DFT results

Task: estimate the r2SCAN+rVV10 result for InMe3 adsorbed on bare Re(0001) (coverage 0.95 per nm², reacted: split into InCH3 (on Re) and 2 × CH3 (on Re), 2 In-C bonds opened).
Answer: length of the shortest adsorbate-to-surface In-Re bond 2.81 Å and length of the shortest adsorbate-to-surface C-Re bond 2.31 Å